Relaxed structures from a DFT study of a neutral Al atom on Ge's site in clean Ge(001)-2×1, strained by −3.0% in its plane

They can include metastable forms and reference structures, such as a clean host or a free molecule. Learned potentials proposed many of the starting structures, and made any amorphous part.

A slab (AlGe111H16), relaxed in r2SCAN+rVV10 with the first 32 atoms held:
128
Lattice="10.975 0 0 0 10.975 0 0 0 32.5" pbc="T T F"
H 3.304 0.56 6
H 8.791 0.56 6
H 4.928 2.184 6
H 10.415 2.184 6
H 0.56 3.304 6
H 6.047 3.304 6
H 2.184 4.928 6
H 7.671 4.928 6
H 3.304 6.047 6
H 8.791 6.047 6
H 4.928 7.671 6
H 10.415 7.671 6
H 0.56 8.791 6
H 6.047 8.791 6
H 2.184 10.415 6
H 7.671 10.415 6
Ge 4.116 1.372 7.026
Ge 9.603 1.372 7.026
Ge 1.372 4.116 7.026
Ge 6.859 4.116 7.026
Ge 4.116 6.859 7.026
Ge 9.603 6.859 7.026
Ge 1.372 9.603 7.026
Ge 6.859 9.603 7.026
Ge 0 0 8.47
Ge 5.487 0 8.47
Ge 2.744 2.744 8.47
Ge 8.231 2.744 8.47
Ge 0 5.487 8.47
Ge 5.487 5.487 8.47
Ge 2.744 8.231 8.47
Ge 8.231 8.231 8.47
Ge 1.372 1.371 9.903
Ge 6.859 1.372 9.91
Ge 4.116 4.116 9.91
Ge 9.602 4.116 9.904
Ge 1.371 6.859 9.91
Ge 6.86 6.859 9.904
Ge 4.115 9.604 9.903
Ge 9.603 9.603 9.91
Ge 2.744 0 11.346
Ge 0 2.743 11.343
Ge 8.231 5.488 11.348
Ge 5.487 8.232 11.343
Ge 8.231 0 11.357
Ge 5.488 2.744 11.358
Ge 2.744 5.487 11.357
Ge 0 8.231 11.358
Ge 4.11 1.368 12.794
Ge 9.608 1.377 12.79
Ge 1.366 4.109 12.79
Ge 6.863 4.121 12.796
Ge 4.121 6.866 12.79
Ge 9.6 6.854 12.796
Ge 1.377 9.607 12.794
Ge 6.854 9.598 12.791
Ge 0.003 0.005 14.24
Ge 2.731 2.735 14.242
Ge 8.245 2.755 14.242
Ge 5.489 5.496 14.243
Ge 10.973 5.479 14.243
Ge 2.756 8.24 14.242
Ge 8.217 8.22 14.242
Ge 5.484 10.97 14.24
Ge 1.365 1.37 15.703
Ge 6.864 1.375 15.658
Ge 4.104 4.121 15.662
Ge 9.607 4.12 15.707
Ge 1.383 6.855 15.662
Ge 6.854 6.855 15.707
Ge 4.122 9.605 15.703
Ge 9.597 9.6 15.658
Ge 8.23 0 17.104
Ge 5.492 2.757 17.091
Ge 2.743 5.488 17.127
Ge 10.97 8.219 17.091
Ge 2.743 0 17.159
Ge 0.001 2.745 17.173
Ge 8.231 5.487 17.171
Ge 5.486 8.23 17.173
Ge 4.14 1.407 18.551
Ge 9.573 1.355 18.576
Ge 1.381 4.141 18.597
Ge 6.835 4.094 18.579
Ge 4.106 6.834 18.597
Ge 9.627 6.881 18.579
Ge 1.347 9.569 18.551
Ge 6.889 9.62 18.577
Ge 5.501 0.03 20.004
Ge 8.181 2.703 20.044
Ge 2.817 2.801 20.03
Ge 2.67 8.175 20.031
Ge 8.281 8.272 20.045
Ge 10.961 10.945 20.005
Ge 5.519 5.499 20.062
Ge 10.943 5.477 20.062
Ge 1.396 1.375 21.333
Ge 4.088 9.602 21.334
Ge 9.491 4.136 21.444
Ge 6.969 6.842 21.445
Ge 6.83 1.347 21.556
Ge 4.159 4.15 21.561
Ge 1.328 6.824 21.561
Ge 9.632 9.627 21.556
Ge 0.004 2.736 22.735
Ge 5.481 8.242 22.735
Ge 2.741 0.002 22.798
Ge 8.231 0 23.034
Ge 2.743 5.487 23.03
Ge 5.479 2.73 23.062
Al 8.23 5.488 23.083
Ge 0.008 8.244 23.063
Ge 1.348 3.989 24.333
Ge 4.14 6.985 24.332
Ge 3.915 1.451 24.412
Ge 9.606 1.507 24.364
Ge 1.572 9.523 24.414
Ge 6.858 9.467 24.365
Ge 6.94 3.92 24.601
Ge 9.524 7.053 24.602
Ge 0.74 0.68 25.198
Ge 10.261 4.91 25.237
Ge 6.198 6.06 25.237
Ge 4.75 10.294 25.199
Ge 2.315 2.438 26.061
Ge 8.727 3.08 26.113
Ge 7.733 7.889 26.111
Ge 3.174 8.536 26.06

A slab (AlGe111H16), relaxed in r2SCAN+rVV10 with the first 32 atoms held:
128
Lattice="10.975 0 0 0 10.975 0 0 0 32.5" pbc="T T F"
H 3.304 0.56 6
H 8.791 0.56 6
H 4.928 2.184 6
H 10.415 2.184 6
H 0.56 3.304 6
H 6.047 3.304 6
H 2.184 4.928 6
H 7.671 4.928 6
H 3.304 6.047 6
H 8.791 6.047 6
H 4.928 7.671 6
H 10.415 7.671 6
H 0.56 8.791 6
H 6.047 8.791 6
H 2.184 10.415 6
H 7.671 10.415 6
Ge 4.116 1.372 7.026
Ge 9.603 1.372 7.026
Ge 1.372 4.116 7.026
Ge 6.859 4.116 7.026
Ge 4.116 6.859 7.026
Ge 9.603 6.859 7.026
Ge 1.372 9.603 7.026
Ge 6.859 9.603 7.026
Ge 0 0 8.47
Ge 5.487 0 8.47
Ge 2.744 2.744 8.47
Ge 8.231 2.744 8.47
Ge 0 5.487 8.47
Ge 5.487 5.487 8.47
Ge 2.744 8.231 8.47
Ge 8.231 8.231 8.47
Ge 1.372 1.371 9.903
Ge 6.859 1.372 9.91
Ge 4.116 4.115 9.91
Ge 9.602 4.117 9.904
Ge 1.372 6.86 9.91
Ge 6.86 6.858 9.904
Ge 4.115 9.604 9.903
Ge 9.603 9.603 9.91
Ge 2.744 0 11.346
Ge 0.001 2.744 11.343
Ge 8.231 5.488 11.348
Ge 5.487 8.231 11.343
Ge 8.231 0 11.357
Ge 5.488 2.744 11.358
Ge 2.744 5.487 11.357
Ge 0 8.231 11.358
Ge 4.111 1.367 12.794
Ge 9.609 1.378 12.79
Ge 1.366 4.11 12.79
Ge 6.865 4.119 12.796
Ge 4.121 6.865 12.79
Ge 9.598 6.856 12.796
Ge 1.376 9.608 12.794
Ge 6.853 9.597 12.79
Ge 0.009 0.012 14.242
Ge 2.738 2.74 14.24
Ge 8.239 2.745 14.243
Ge 5.499 5.501 14.242
Ge 10.963 5.474 14.242
Ge 2.749 8.235 14.24
Ge 8.223 8.23 14.243
Ge 5.479 10.963 14.242
Ge 1.373 1.379 15.703
Ge 6.863 1.361 15.662
Ge 4.118 4.122 15.657
Ge 9.599 4.111 15.707
Ge 1.368 6.854 15.658
Ge 6.863 6.864 15.707
Ge 4.114 9.597 15.703
Ge 9.598 9.615 15.662
Ge 8.231 0 17.127
Ge 5.499 2.749 17.091
Ge 2.743 5.488 17.104
Ge 10.962 8.227 17.091
Ge 2.744 0 17.159
Ge 10.974 2.743 17.173
Ge 8.231 5.488 17.171
Ge 5.488 8.233 17.173
Ge 4.15 1.397 18.551
Ge 9.578 1.363 18.598
Ge 1.388 4.146 18.577
Ge 6.838 4.092 18.578
Ge 4.099 6.83 18.577
Ge 9.624 6.884 18.579
Ge 1.337 9.578 18.551
Ge 6.884 9.612 18.598
Ge 5.544 0.074 20.031
Ge 2.774 2.758 20.004
Ge 5.447 5.438 20.044
Ge 0.04 5.538 20.044
Ge 2.713 8.218 20.004
Ge 10.918 10.902 20.031
Ge 8.242 2.776 20.062
Ge 8.22 8.2 20.062
Ge 1.369 1.347 21.333
Ge 4.117 9.63 21.334
Ge 9.582 4.229 21.445
Ge 6.878 6.748 21.445
Ge 6.895 1.415 21.561
Ge 4.091 4.086 21.555
Ge 1.397 6.888 21.556
Ge 9.568 9.559 21.561
Ge 0.008 2.74 22.734
Ge 5.478 8.237 22.735
Ge 2.743 0.002 22.798
Ge 8.232 0 23.03
Ge 2.744 5.487 23.033
Ge 5.475 2.736 23.062
Al 8.23 5.489 23.086
Ge 0.014 8.239 23.063
Ge 9.73 1.397 24.332
Ge 6.736 9.577 24.331
Ge 4.197 1.171 24.413
Ge 1.238 4.112 24.363
Ge 4.251 6.861 24.364
Ge 1.292 9.804 24.412
Ge 6.663 4.195 24.603
Ge 9.801 6.779 24.604
Ge 2.067 2.005 25.2
Ge 8.807 3.458 25.235
Ge 7.658 7.516 25.234
Ge 3.425 8.97 25.197
Ge 0.306 0.432 26.06
Ge 10.639 4.988 26.113
Ge 5.826 5.985 26.113
Ge 5.184 10.544 26.059

A slab (AlGe111H16), relaxed in r2SCAN+rVV10 with the first 32 atoms held:
128
Lattice="10.975 0 0 0 10.975 0 0 0 32.5" pbc="T T F"
H 3.304 0.56 6
H 8.791 0.56 6
H 4.928 2.184 6
H 10.415 2.184 6
H 0.56 3.304 6
H 6.047 3.304 6
H 2.184 4.928 6
H 7.671 4.928 6
H 3.304 6.047 6
H 8.791 6.047 6
H 4.928 7.671 6
H 10.415 7.671 6
H 0.56 8.791 6
H 6.047 8.791 6
H 2.184 10.415 6
H 7.671 10.415 6
Ge 4.116 1.372 7.026
Ge 9.603 1.372 7.026
Ge 1.372 4.116 7.026
Ge 6.859 4.116 7.026
Ge 4.116 6.859 7.026
Ge 9.603 6.859 7.026
Ge 1.372 9.603 7.026
Ge 6.859 9.603 7.026
Ge 0 0 8.47
Ge 5.487 0 8.47
Ge 2.744 2.744 8.47
Ge 8.231 2.744 8.47
Ge 0 5.487 8.47
Ge 5.487 5.487 8.47
Ge 2.744 8.231 8.47
Ge 8.231 8.231 8.47
Ge 1.372 1.372 9.904
Ge 6.859 1.372 9.91
Ge 4.116 4.116 9.907
Ge 9.603 4.116 9.905
Ge 1.372 6.859 9.91
Ge 6.86 6.86 9.904
Ge 4.116 9.603 9.905
Ge 9.603 9.603 9.908
Ge 2.743 0 11.347
Ge 0 2.744 11.347
Ge 8.231 5.488 11.347
Ge 5.488 8.231 11.347
Ge 8.232 0 11.356
Ge 5.485 2.746 11.355
Ge 2.746 5.485 11.355
Ge 0 8.232 11.356
Ge 4.109 1.371 12.792
Ge 9.606 1.376 12.793
Ge 1.371 4.11 12.792
Ge 6.86 4.121 12.792
Ge 4.121 6.86 12.792
Ge 9.599 6.856 12.793
Ge 1.375 9.606 12.793
Ge 6.856 9.599 12.793
Ge 0.004 0.004 14.242
Ge 5.484 0.001 14.237
Ge 2.733 2.733 14.248
Ge 8.236 2.753 14.239
Ge 0.001 5.484 14.237
Ge 5.492 5.492 14.246
Ge 2.753 8.236 14.239
Ge 8.222 8.222 14.245
Ge 1.365 1.365 15.708
Ge 6.858 1.378 15.666
Ge 4.113 4.113 15.669
Ge 9.608 4.119 15.689
Ge 1.377 6.858 15.666
Ge 6.858 6.858 15.708
Ge 4.119 9.608 15.688
Ge 9.601 9.601 15.666
Ge 8.229 0.002 17.11
Ge 5.486 2.744 17.117
Ge 2.743 5.486 17.117
Ge 0.002 8.23 17.11
Ge 10.963 2.746 17.157
Ge 8.244 5.484 17.157
Ge 5.484 8.244 17.156
Ge 2.747 10.962 17.157
Ge 4.113 1.392 18.571
Ge 9.575 1.355 18.582
Ge 1.391 4.113 18.571
Ge 6.844 4.113 18.57
Ge 4.113 6.844 18.569
Ge 9.626 6.88 18.581
Ge 1.356 9.576 18.582
Ge 6.88 9.626 18.581
Ge 5.498 0.025 20.028
Ge 8.165 2.693 20.042
Ge 2.809 2.809 20.034
Ge 0.025 5.498 20.028
Ge 5.463 5.464 20.019
Ge 2.694 8.164 20.042
Ge 8.289 8.289 20.045
Ge 10.957 10.958 20.031
Ge 1.393 1.397 21.356
Ge 9.582 4.1 21.378
Ge 6.871 6.874 21.355
Ge 4.097 9.584 21.378
Ge 6.82 1.355 21.582
Al 4.147 4.146 21.572
Ge 1.357 6.818 21.582
Ge 9.631 9.63 21.565
Ge 2.747 0.014 22.807
Ge 0.012 2.752 22.808
Ge 8.216 5.486 22.811
Ge 5.484 8.22 22.811
Ge 8.231 0.001 23.053
Ge 5.482 2.757 23.086
Ge 2.76 5.481 23.086
Ge 0.002 8.228 23.052
Ge 3.991 1.406 24.436
Ge 9.558 1.529 24.414
Ge 1.413 3.987 24.439
Ge 7.016 4.052 24.441
Ge 9.454 6.898 24.415
Ge 4.054 7.014 24.441
Ge 6.904 9.45 24.417
Ge 1.529 9.555 24.414
Ge 0.702 0.699 25.232
Ge 6.186 6.183 25.246
Ge 10.267 4.784 25.268
Ge 4.786 10.259 25.265
Ge 2.366 2.361 26.094
Ge 8.613 3.113 26.117
Ge 7.86 7.854 26.091
Ge 3.113 8.609 26.118

A slab (AlGe111H16), relaxed in r2SCAN+rVV10 with the first 32 atoms held:
128
Lattice="10.975 0 0 0 10.975 0 0 0 32.5" pbc="T T F"
H 3.304 0.56 6
H 8.791 0.56 6
H 4.928 2.184 6
H 10.415 2.184 6
H 0.56 3.304 6
H 6.047 3.304 6
H 2.184 4.928 6
H 7.671 4.928 6
H 3.304 6.047 6
H 8.791 6.047 6
H 4.928 7.671 6
H 10.415 7.671 6
H 0.56 8.791 6
H 6.047 8.791 6
H 2.184 10.415 6
H 7.671 10.415 6
Ge 4.116 1.372 7.026
Ge 9.603 1.372 7.026
Ge 1.372 4.116 7.026
Ge 6.859 4.116 7.026
Ge 4.116 6.859 7.026
Ge 9.603 6.859 7.026
Ge 1.372 9.603 7.026
Ge 6.859 9.603 7.026
Ge 0 0 8.47
Ge 5.487 0 8.47
Ge 2.744 2.744 8.47
Ge 8.231 2.744 8.47
Ge 0 5.487 8.47
Ge 5.487 5.487 8.47
Ge 2.744 8.231 8.47
Ge 8.231 8.231 8.47
Ge 1.372 1.372 9.904
Ge 6.859 1.372 9.91
Ge 4.115 4.115 9.907
Ge 9.603 4.116 9.905
Ge 1.373 6.859 9.91
Ge 6.86 6.86 9.904
Ge 4.115 9.603 9.905
Ge 9.603 9.603 9.908
Ge 2.743 0 11.347
Ge 0 2.743 11.347
Ge 8.231 5.488 11.347
Ge 5.488 8.231 11.347
Ge 8.232 0 11.356
Ge 5.485 2.746 11.355
Ge 2.746 5.485 11.355
Ge 0 8.232 11.356
Ge 4.11 1.371 12.792
Ge 9.607 1.375 12.793
Ge 1.371 4.11 12.792
Ge 6.86 4.122 12.792
Ge 4.122 6.86 12.792
Ge 9.6 6.856 12.793
Ge 1.375 9.607 12.793
Ge 6.856 9.6 12.793
Ge 0.01 0.009 14.245
Ge 2.739 2.739 14.246
Ge 8.23 2.748 14.237
Ge 5.498 5.498 14.248
Ge 10.97 5.478 14.239
Ge 2.748 8.23 14.237
Ge 8.227 8.227 14.242
Ge 5.478 10.97 14.239
Ge 1.374 1.373 15.708
Ge 6.853 1.373 15.666
Ge 4.118 4.118 15.669
Ge 9.599 4.112 15.688
Ge 1.373 6.854 15.666
Ge 6.866 6.866 15.708
Ge 4.112 9.598 15.689
Ge 9.605 9.605 15.666
Ge 8.229 0.003 17.11
Ge 5.487 2.745 17.117
Ge 2.745 5.489 17.117
Ge 0.001 8.23 17.11
Ge 10.963 2.747 17.156
Ge 8.244 5.484 17.157
Ge 5.485 8.243 17.157
Ge 2.747 10.962 17.156
Ge 4.119 1.387 18.57
Ge 9.58 1.351 18.581
Ge 1.387 4.119 18.569
Ge 6.839 4.118 18.571
Ge 4.119 6.84 18.572
Ge 9.63 6.875 18.583
Ge 1.351 9.58 18.581
Ge 6.876 9.631 18.582
Ge 5.538 0.066 20.042
Ge 8.205 2.734 20.028
Ge 2.768 2.768 20.018
Ge 5.422 5.422 20.034
Ge 0.067 5.537 20.042
Ge 2.733 8.206 20.028
Ge 8.249 8.249 20.031
Ge 10.918 10.917 20.045
Ge 1.357 1.361 21.354
Ge 9.621 4.135 21.378
Ge 6.834 6.838 21.356
Ge 4.13 9.625 21.378
Ge 6.877 1.411 21.582
Al 4.086 4.083 21.572
Ge 1.413 6.874 21.582
Ge 9.577 9.575 21.565
Ge 2.744 0.017 22.81
Ge 0.01 2.748 22.81
Ge 8.217 5.485 22.808
Ge 5.478 8.22 22.808
Ge 8.231 0 23.053
Ge 5.474 2.749 23.087
Ge 2.751 5.471 23.086
Ge 0.004 8.229 23.053
Ge 4.181 1.214 24.442
Ge 9.757 1.327 24.417
Ge 1.217 4.174 24.44
Ge 6.826 4.24 24.437
Ge 9.653 6.701 24.416
Ge 4.244 6.817 24.439
Ge 6.704 9.646 24.413
Ge 1.335 9.753 24.413
Ge 2.05 2.044 25.247
Ge 7.533 7.527 25.232
Ge 8.947 3.444 25.267
Ge 3.45 8.939 25.267
Ge 0.377 0.37 26.091
Ge 10.599 5.116 26.118
Ge 5.871 5.864 26.095
Ge 5.121 10.592 26.117

A slab (AlGe111H16), relaxed in r2SCAN+rVV10 with the first 32 atoms held:
128
Lattice="10.975 0 0 0 10.975 0 0 0 32.5" pbc="T T F"
H 3.304 0.56 6
H 8.791 0.56 6
H 4.928 2.184 6
H 10.415 2.184 6
H 0.56 3.304 6
H 6.047 3.304 6
H 2.184 4.928 6
H 7.671 4.928 6
H 3.304 6.047 6
H 8.791 6.047 6
H 4.928 7.671 6
H 10.415 7.671 6
H 0.56 8.791 6
H 6.047 8.791 6
H 2.184 10.415 6
H 7.671 10.415 6
Ge 4.116 1.372 7.026
Ge 9.603 1.372 7.026
Ge 1.372 4.116 7.026
Ge 6.859 4.116 7.026
Ge 4.116 6.859 7.026
Ge 9.603 6.859 7.026
Ge 1.372 9.603 7.026
Ge 6.859 9.603 7.026
Ge 0 0 8.47
Ge 5.487 0 8.47
Ge 2.744 2.744 8.47
Ge 8.231 2.744 8.47
Ge 0 5.487 8.47
Ge 5.487 5.487 8.47
Ge 2.744 8.231 8.47
Ge 8.231 8.231 8.47
Ge 1.372 1.372 9.903
Ge 6.859 1.372 9.91
Ge 4.116 4.116 9.91
Ge 9.602 4.116 9.904
Ge 1.372 6.859 9.91
Ge 6.86 6.86 9.902
Ge 4.116 9.603 9.904
Ge 9.603 9.603 9.91
Ge 2.743 0 11.344
Ge 0 2.743 11.344
Ge 8.23 5.489 11.344
Ge 5.489 8.23 11.344
Ge 8.231 0 11.359
Ge 5.487 2.744 11.359
Ge 2.744 5.487 11.359
Ge 0 8.231 11.359
Ge 4.109 1.366 12.793
Ge 9.608 1.378 12.793
Ge 1.366 4.109 12.793
Ge 6.863 4.124 12.792
Ge 4.124 6.863 12.792
Ge 9.596 6.855 12.793
Ge 1.378 9.608 12.793
Ge 6.855 9.597 12.793
Ge 0.005 0.005 14.241
Ge 2.733 2.733 14.243
Ge 8.242 2.76 14.241
Ge 5.492 5.493 14.246
Ge 10.967 5.48 14.24
Ge 2.76 8.243 14.24
Ge 8.22 8.22 14.246
Ge 5.481 10.967 14.24
Ge 1.368 1.367 15.706
Ge 6.858 1.38 15.65
Ge 4.11 4.111 15.664
Ge 9.602 4.125 15.71
Ge 1.379 6.859 15.65
Ge 6.856 6.855 15.711
Ge 4.125 9.602 15.71
Ge 9.601 9.602 15.661
Ge 8.222 0.007 17.092
Ge 5.49 2.743 17.105
Ge 2.742 5.49 17.105
Ge 0.007 8.223 17.092
Ge 2.747 -0.001 17.167
Ge -0.001 2.747 17.167
Ge 8.228 5.489 17.181
Ge 5.489 8.228 17.181
Ge 4.138 1.394 18.579
Ge 9.568 1.356 18.567
Ge 1.394 4.138 18.58
Ge 6.813 4.104 18.587
Ge 4.104 6.813 18.586
Ge 9.62 6.905 18.574
Ge 1.356 9.569 18.567
Ge 6.904 9.621 18.574
Ge 5.504 0.001 20.025
Ge 8.167 2.695 20.034
Ge 2.795 2.795 20.046
Ge 0.001 5.505 20.025
Ge 2.696 8.166 20.033
Ge 8.275 8.275 20.048
Ge 10.956 10.956 20.001
Ge 5.5 5.501 20.071
Ge 1.372 1.376 21.342
Ge 9.57 4.102 21.382
Ge 4.098 9.573 21.381
Al 6.9 6.905 21.457
Ge 9.634 9.632 21.533
Ge 6.828 1.342 21.56
Ge 4.146 4.144 21.555
Ge 1.344 6.825 21.56
Ge 2.725 0.003 22.778
Ge 0.001 2.731 22.778
Ge 8.256 5.462 22.89
Ge 5.457 8.263 22.892
Ge -0.001 8.24 23.033
Ge 8.243 10.973 23.034
Ge 5.493 2.746 23.052
Ge 2.749 5.49 23.052
Ge 3.969 1.383 24.371
Ge 9.549 1.53 24.402
Ge 1.392 3.964 24.374
Ge 1.531 9.543 24.404
Ge 7.02 4.02 24.474
Ge 9.482 6.933 24.46
Ge 4.024 7.016 24.474
Ge 6.943 9.478 24.462
Ge 0.695 0.691 25.192
Ge 6.162 6.158 25.222
Ge 10.271 4.815 25.264
Ge 4.82 10.261 25.259
Ge 2.367 2.359 26.044
Ge 7.834 7.827 26.103
Ge 8.626 3.076 26.153
Ge 3.079 8.62 26.153

A slab (AlGe111H16), relaxed in r2SCAN+rVV10 with the first 32 atoms held:
128
Lattice="10.975 0 0 0 10.975 0 0 0 32.5" pbc="T T F"
H 3.304 0.56 6
H 8.791 0.56 6
H 4.928 2.184 6
H 10.415 2.184 6
H 0.56 3.304 6
H 6.047 3.304 6
H 2.184 4.928 6
H 7.671 4.928 6
H 3.304 6.047 6
H 8.791 6.047 6
H 4.928 7.671 6
H 10.415 7.671 6
H 0.56 8.791 6
H 6.047 8.791 6
H 2.184 10.415 6
H 7.671 10.415 6
Ge 4.116 1.372 7.026
Ge 9.603 1.372 7.026
Ge 1.372 4.116 7.026
Ge 6.859 4.116 7.026
Ge 4.116 6.859 7.026
Ge 9.603 6.859 7.026
Ge 1.372 9.603 7.026
Ge 6.859 9.603 7.026
Ge 0 0 8.47
Ge 5.487 0 8.47
Ge 2.744 2.744 8.47
Ge 8.231 2.744 8.47
Ge 0 5.487 8.47
Ge 5.487 5.487 8.47
Ge 2.744 8.231 8.47
Ge 8.231 8.231 8.47
Ge 1.372 1.372 9.903
Ge 6.86 1.372 9.91
Ge 4.115 4.115 9.91
Ge 9.603 4.116 9.904
Ge 1.372 6.86 9.91
Ge 6.859 6.859 9.902
Ge 4.116 9.603 9.904
Ge 9.603 9.603 9.91
Ge 2.744 0.001 11.344
Ge 0 2.744 11.344
Ge 8.23 5.488 11.344
Ge 5.488 8.229 11.344
Ge 8.231 0 11.359
Ge 5.487 2.744 11.359
Ge 2.744 5.487 11.359
Ge 0 8.231 11.359
Ge 4.111 1.366 12.793
Ge 9.61 1.378 12.793
Ge 1.365 4.111 12.793
Ge 6.863 4.122 12.793
Ge 4.122 6.863 12.793
Ge 9.595 6.856 12.792
Ge 1.378 9.61 12.792
Ge 6.855 9.595 12.792
Ge 0.011 0.011 14.244
Ge 2.739 2.739 14.241
Ge 8.238 2.752 14.24
Ge 5.499 5.499 14.246
Ge 10.958 5.476 14.241
Ge 2.752 8.238 14.24
Ge 8.226 8.226 14.246
Ge 5.476 10.958 14.241
Ge 1.376 1.376 15.706
Ge 6.86 1.365 15.65
Ge 4.117 4.118 15.661
Ge 9.594 4.116 15.71
Ge 1.363 6.861 15.65
Ge 6.863 6.863 15.711
Ge 4.117 9.594 15.71
Ge 9.607 9.609 15.664
Ge 8.228 0.002 17.105
Ge 5.495 2.737 17.092
Ge 2.737 5.497 17.092
Ge 0 8.229 17.105
Ge 10.972 2.744 17.167
Ge 8.23 5.491 17.181
Ge 5.491 8.23 17.181
Ge 2.745 10.972 17.167
Ge 9.581 1.35 18.58
Ge 4.15 1.387 18.567
Ge 6.813 4.098 18.574
Ge 1.388 4.151 18.566
Ge 4.098 6.814 18.574
Ge 9.615 6.905 18.587
Ge 1.349 9.581 18.579
Ge 6.906 9.615 18.586
Ge 5.553 0.048 20.034
Ge 8.214 2.743 20.024
Ge 2.763 2.763 20
Ge 5.444 5.444 20.048
Ge 0.048 5.552 20.034
Ge 2.742 8.214 20.024
Ge 10.924 10.923 20.046
Ge 8.218 8.219 20.071
Ge 1.367 1.373 21.343
Ge 9.615 4.15 21.381
Ge 4.144 9.621 21.381
Ge 4.088 4.084 21.533
Al 6.813 6.82 21.457
Ge 6.894 1.399 21.56
Ge 1.402 6.891 21.56
Ge 9.575 9.572 21.556
Ge 2.74 0.021 22.778
Ge 0.012 2.744 22.778
Ge 8.257 5.465 22.89
Ge 5.454 8.262 22.891
Ge 5.48 2.744 23.034
Ge 2.746 5.475 23.033
Ge -0.001 8.226 23.053
Ge 8.229 10.97 23.053
Ge 4.177 1.211 24.404
Ge 9.756 1.352 24.374
Ge 1.215 4.168 24.401
Ge 1.362 9.75 24.37
Ge 6.788 4.236 24.459
Ge 9.702 6.698 24.476
Ge 4.242 6.774 24.462
Ge 6.704 9.692 24.472
Ge 2.057 2.049 25.195
Ge 7.562 7.553 25.221
Ge 8.907 3.449 25.263
Ge 3.458 8.896 25.26
Ge 0.387 0.377 26.043
Ge 5.892 5.882 26.103
Ge 10.647 5.092 26.154
Ge 5.101 10.637 26.152

A slab (AlGe111H16), relaxed in r2SCAN+rVV10 with the first 32 atoms held:
128
Lattice="10.975 0 0 0 10.975 0 0 0 32.5" pbc="T T F"
H 3.304 0.56 6
H 8.791 0.56 6
H 4.928 2.184 6
H 10.415 2.184 6
H 0.56 3.304 6
H 6.047 3.304 6
H 2.184 4.928 6
H 7.671 4.928 6
H 3.304 6.047 6
H 8.791 6.047 6
H 4.928 7.671 6
H 10.415 7.671 6
H 0.56 8.791 6
H 6.047 8.791 6
H 2.184 10.415 6
H 7.671 10.415 6
Ge 4.116 1.372 7.026
Ge 9.603 1.372 7.026
Ge 1.372 4.116 7.026
Ge 6.859 4.116 7.026
Ge 4.116 6.859 7.026
Ge 9.603 6.859 7.026
Ge 1.372 9.603 7.026
Ge 6.859 9.603 7.026
Ge 0 0 8.47
Ge 5.487 0 8.47
Ge 2.744 2.744 8.47
Ge 8.231 2.744 8.47
Ge 0 5.487 8.47
Ge 5.487 5.487 8.47
Ge 2.744 8.231 8.47
Ge 8.231 8.231 8.47
Ge 1.371 1.372 9.904
Ge 6.858 1.374 9.909
Ge 4.118 4.115 9.909
Ge 9.6 4.117 9.903
Ge 1.373 6.86 9.91
Ge 6.861 6.857 9.903
Ge 4.115 9.602 9.904
Ge 9.604 9.604 9.91
Ge 2.743 0 11.348
Ge 10.969 2.743 11.343
Ge 5.487 8.226 11.344
Ge 8.233 0.006 11.356
Ge 5.487 2.744 11.363
Ge 2.749 5.489 11.356
Ge 8.231 5.487 11.352
Ge 0 8.231 11.359
Ge 4.108 1.365 12.797
Ge 9.604 1.381 12.799
Ge 1.366 4.111 12.779
Ge 6.864 4.12 12.8
Ge 4.125 6.861 12.798
Ge 9.6 6.857 12.797
Ge 1.376 9.608 12.797
Ge 6.855 9.598 12.779
Ge 0.003 0.006 14.248
Ge 2.721 2.736 14.236
Ge 0.006 5.479 14.236
Ge 2.756 8.241 14.249
Ge 8.217 8.231 14.237
Ge 5.486 10.959 14.235
Ge 8.24 2.756 14.258
Ge 5.493 5.491 14.257
Ge 1.365 1.37 15.711
Ge 6.84 1.372 15.658
Ge 4.107 4.093 15.658
Ge 9.609 4.141 15.703
Ge 1.377 6.86 15.668
Ge 6.878 6.857 15.703
Ge 4.122 9.605 15.711
Ge 9.597 9.602 15.667
Ge 8.226 0.01 17.108
Ge 5.498 2.758 17.103
Ge 2.753 5.484 17.11
Ge 0.008 8.239 17.114
Ge 2.744 0 17.176
Ge 10.964 2.747 17.171
Ge 8.227 5.483 17.171
Ge 5.491 8.219 17.171
Ge 4.142 1.403 18.559
Ge 9.57 1.357 18.592
Ge 1.394 4.135 18.578
Al 6.842 4.095 18.586
Ge 4.1 6.83 18.595
Ge 9.624 6.884 18.559
Ge 1.357 9.583 18.581
Ge 6.882 9.622 18.577
Ge 5.503 0.022 20.023
Ge 2.806 2.802 20.035
Ge 0.002 5.498 20.024
Ge 2.688 8.171 20.043
Ge 8.284 8.278 20.035
Ge 10.958 10.959 20.029
Ge 8.161 2.681 20.062
Ge 5.475 5.466 20.057
Ge 1.385 1.402 21.372
Ge 9.585 4.076 21.383
Ge 6.858 6.896 21.391
Ge 4.1 9.587 21.373
Ge 6.85 1.325 21.579
Ge 4.131 4.157 21.579
Ge 1.341 6.819 21.566
Ge 9.625 9.624 21.565
Ge 2.737 0.003 22.801
Ge 0.017 2.756 22.837
Ge 8.228 5.489 22.804
Ge 5.49 8.26 22.844
Ge 5.484 2.734 23.041
Ge 10.972 8.224 23.05
Ge 2.731 5.48 23.074
Ge 8.234 10.958 23.074
Ge 3.978 1.399 24.411
Ge 9.556 1.519 24.428
Ge 7.001 4.061 24.409
Ge 9.463 6.885 24.421
Ge 4.06 7.011 24.428
Ge 1.519 9.554 24.41
Ge 1.437 3.96 24.466
Ge 6.936 9.448 24.474
Ge 0.694 0.691 25.244
Ge 6.173 6.168 25.239
Ge 10.287 4.779 25.257
Ge 4.813 10.27 25.252
Ge 2.393 2.337 26.11
Ge 8.594 3.117 26.094
Ge 7.866 7.811 26.111
Ge 3.111 8.613 26.099
